Computed values

formula & case & method & remark & result \\
\hline
C at a Σ17(530)[001] STGB of bcc Mo & 0.87 nm² per solute atom & DFT (r2SCAN) & not checked against measurements & segregation energy of the interstitial solute to the free surface, referenced to an interstitial site in bulk Mo, most favourable site on either fracture surface (negative favours segregation) -2.59 eV \\
interfacial H in the Mo(110)/N-TiN(111) coincidence interface (N-terminated TiN) & area per solute 0.98 nm², supercell with 14:13 surface cells, rotation angle 0.8°, in-plane strains in TiN of 0.2% and -2.7% & DFT (r2SCAN) & not checked against measurements; an idealized interface, with no sites tried inside the TiN; the fracture surfaces are metastable & surface segregation energy of an interstitial solute from bulk Mo onto the TiN fracture surface (< 0 when bound) -2.05 eV \\